[r²SCAN+rVV10//rev-vdW-DF2] reaction TiCpCl3* → TiCl3* + (Cp)* on Si-terminated C54-TiSi2(111) (remark: the same calculation in rev-vdW-DF2 missed its lab check; DFT didn't follow the whole path): activation barrier relative to the adsorbed reactant = 1.06 eV, ETS − E(gas-phase reactant) = 0.46 eV
[PW6B95-D3(BJ)//ωB97X-D3(BJ)] product complex for the gas-phase ligand-exchange reaction InCl3 + Al(CH3)3 → In(CH3)Cl2 + Al(CH3)2Cl, singlet (remark: not checked against measurements): relative enthalpy ΔH at 298 K (isolated reactants taken as zero) = -196.0 kJ mol⁻¹
[r²SCAN-D4//ωB97X-D3(BJ)] gas-phase dissociation HfCl3(NHMe) → HfCl3 + NHMe (remark: not checked against measurements): energy required to break the bond at T = 0 K = 4.24 eV
[transition-state theory on r²SCAN+rVV10 with PBEsol's prefactor] isolated Ir adatom at the B-type step (triangular microfacet) on Ru(0001) (remark: this method missed its lab check on barriers; the program warned about an electronic state; the slab's magnetism may be an artefact): per-path rate constant for interlayer hopping down the step at 25 °C = 20000 s⁻¹, per-path rate constant for interlayer hopping down the step at 100 °C = 800000 s⁻¹, per-path rate constant for interlayer hopping down the step at 250 °C = 5.3e+07 s⁻¹, per-path rate constant for interlayer hopping down the step at 400 °C = 5.5e+08 s⁻¹
[r²SCAN+rVV10] coherently strained Co film on bare TaC(100), 2 monolayers: electron work function = 4.22 eV, minimum first-layer–substrate C distance = 1.94 Å, net Bader charge per atom of the first layer = 0.01 e, abs(ms) per atom in the topmost layer, Hirshfeld partitioning = 2.04 Bohr magnetons, top-layer d-band centroid relative to the Fermi energy = -1.65 eV
[LAK on r²SCAN geometries] amorphous InGaZnO4 of low density (5.53 g/cm³), O atom (bonded to 1 In, 1 Ga and 1 Zn; to 1 In, 2 Ga and 1 Zn without the defect; 2.77 Å from the defect) at an O vacancy (charge 0; the missing O was bonded to 1 In, 1 Ga and 1 Zn; nearest metals Ga at 1.6 Å, In at 1.8 Å, Zn at 1.9 Å, Zn at 3.1 Å and Zn at 3.1 Å) (remark: such values missed their lab check; a learned potential made the glass; includes a lasting rearrangement of the glass): ¹⁷O C_Q = 4.24 MHz
[hybrid DFT (HSE06)] wz-GaN with a cation-site Y concentration of 41.7%, stress-free, one quasi-random Ga28Y20N48 cell (remark: not checked against measurements): piezoelectric coupling coefficient kt^2 = 14.5 %
[RPBE//rev-vdW-DF2] SiH3CH3* fragmentation step giving CH3* + SiH3* on an Cu(111) slab (remark: a lower path, on which other bonds change too, may exist; the reactant is unbound in this method, so this means little): activation barrier relative to the adsorbed reactant = 1.81 eV
[PBE0-D3(BJ)//ωB97X-D3(BJ)] gaseous IrCp(CO)(SMe2), name: carbonyl(cyclopentadienyl)(dimethyl sulfide)iridium (remark: not checked against measurements): first vertical ionization energy = 6.52 eV, adiabatic ionisation potential (AIP) = 6.29 eV
[HSE06-D3(BJ)//r²SCAN+rVV10] F-terminated α-Al2O3(0001) (15.3 F/nm²), ligand transfer F* + HCl → Cl* + HF, which hands Cl to a top Al atom (originally bonded to 3 O and 3 F), 1.37 nm² cell (remark: r2SCAN+rVV10 missed its lab check on barriers; a lower path may exist): reaction barrier with respect to the adsorbed reactant = 3.28 eV, ΔETS (relative to the separated reactants) = 3.11 eV, energy barrier of the back reaction from the adsorbed products = 2.27 eV, Ea,overall (largest rise from any state to a later one, incl. desorption) = 3.28 eV
[RPBE//rev-vdW-DF2] Co(CH2CHCH2) adsorbed on Si-terminated CoSi2(111) precovered with 16.1 Si per nm², 1.12 nm² cell (remark: the same calculation in rev-vdW-DF2 missed its lab check on clean surfaces): formation energy E_f with respect to solid cobalt and gaseous CH4 and H2 = 2.91 eV, E_ads − E_ads(clean surface), positive if weaker = 0.46 eV
[ωB97X-D3(BJ)] pre-reaction complex of the gas-phase ligand exchange TaF5 + Al(CH3)2Cl → TaClF4 + Al(CH3)2F, singlet: d(Ta–F) for the bond broken by the reaction = 2.08 Å, bond order (Mayer) of the Ta–F bond broken on going from reactants to products = 0.47, d(Al–Cl) for the bond broken by the reaction = 2.10 Å, bond order (Mayer) of the Al–Cl bond broken on going from reactants to products = 1.19, separation of the tantalum and chlorine atoms between which the reaction forms a bond = 4.32 Å, Ta-Cl Mayer bond order (bond formed by the reaction) = 0.00
[r²SCAN on r²SCAN+rVV10 geometries] porous methylated silica glass (SiCOH) containing two CH3 groups per three Si (modeled by Si27C18O45H54), one CH4 molecule (remark: not checked against measurements; the glass is a bond-switching model): solution energy E_sol at the lowest-energy site (gas-phase reference, negative = bound, median over 5 simulation cells) = -0.08 eV
[PBEsol at r²SCAN's lattice] low quartz (O2Si), S–N defect pair (S_O–N_O), charge +1, C1 symmetry, local vibrational mode: the only one, in a phonon gap (remark: its lab check passed, but had no case like this): harmonic vibrational wavenumber = 927 cm⁻¹
[DFT (LDA)] perovskite BaTiO3 with 5 Ti replaced by Hf in a supercell of 8 formula units, one quasi-random cell, stress-free, space group Pm, pseudocubic axes a ≤ b ≤ c (remark: not checked against measurements): length of lattice vector a = 4.047 Å, unit-cell edge length b = 4.077 Å, c-axis length = 4.077 Å, unit-cell volume per formula unit (V/Z) = 67.27 Å3, average cation–anion–cation bond angle between linked octahedra = 174.3 degrees, maximum lattice angle deviation from 90° = 0.1 degrees
[r²SCAN+rVV10] Pca2_1 Hf0.5Zr0.5O2 (011) slab in vacuum (8 cation layers), polar axis c, Hf and Zr in alternate planes, with 3 HCl taken up on each face per 37 Å² cell (remark: not checked against measurements; it may have no barrier to the lower form; only metastable): cation sublattice layer spacing L1–L2 (L1 at the positive face of the polarization P) = 1.636 Å, cation sublattice layer spacing L2–L3 (L1 at the positive face of the polarization P) = 1.867 Å, cation sublattice layer spacing L3–L4 (L1 at the positive face of the polarization P) = 1.780 Å, cation sublattice layer spacing L4–L5 (L1 at the positive face of the polarization P) = 1.815 Å, cation sublattice layer spacing L5–L6 (L1 at the positive face of the polarization P) = 1.792 Å, cation sublattice layer spacing L6–L7 (L1 at the positive face of the polarization P) = 1.764 Å